{"compound": "wurtzite gallium(III) nitride", "space_group": "No. 186", "system": "B substituting for N, defect charge -1, spin magnetic moment 1 μB", "method": "r²SCAN", "minimum principal value of the onsite force-constant tensor Φii of the boron atom [eV/Å²]": 15.2, "on-site force constant of B along the intermediate principal axis [eV/Å²]": 17.4, "largest eigenvalue of the on-site force-constant matrix of B [eV/Å²]": 19.1}